DFT results

We ran DFT-PBEsol on trigonal PbRuTeO6 (No. 149) ((0001) in-plane biaxial strain of -2%) and found that its total magnetic moment per atom is 0.2 μB per atom.
We ran DFT-PBEsol on hexagonal SrP (No. 187) and found that its lowest Γ-point phonon frequency excluding acoustic modes (imaginary reported as negative) is 119.8 cm⁻¹, its direction-averaged lattice contribution to the thermal conductivity at room temperature is 4.412 W/m·K, its basal-plane (⊥ c) lattice thermal conductivity at room temperature is 4.654 W/m·K, its lattice thermal conductivity κ_L along c at room temperature is 3.927 W/m·K and its directionally averaged lattice thermal conductivity at room temperature without isotope scattering is 4.430 W/m·K.
We ran HSE12s on trigonal Bi2Se3 (No. 164) and found that its calculated E_gap is 0.9 eV. When Bi2Se3 (tetradymite, R-3m) is measured, the band gap is 0.27 eV (298 K).
We ran r²SCAN+SOC on tetragonal CaMgPtGe2 (No. 119) and found that its average DOS within approximately ±0.2 eV of the Fermi level is 0.283 states/eV per atom.
We ran DFT-PBEsol on tetragonal MgCu2O4 (No. 88) and found that its calculated minimum direct energy gap is 0.718 eV.
We ran PET-OMAD-S (machine-learned potential) on Ta3Nb4 (I4/mmm) (-0.8% biaxial strain in the (001) plane) and found that its E(ε) − E(0) is 0.817 meV per atom and its mean in-plane normal stress in the tension-positive convention is -1.005 GPa.
We ran PET-OMat-S (machine-learned potential) on HfS (P63/mmc) (on the lattice of TiS) (remark: without LO-TO splitting) and found that its highest phonon wavenumber at q = 0 (without LO–TO splitting) is 450 cm⁻¹.
When monoclinic Ba2Ag5AsSe5S (No. 8) is calculated with DFT-r2SCAN, the ρ is 6.266 g/cm³, the average distance from each atom to its closest neighbor is 2.675 Å, the cell parameter a is 14.00 Å, the length of lattice vector b is 4.276 Å, the c is 11.68 Å and the β (conventional cell) is 94.41 °.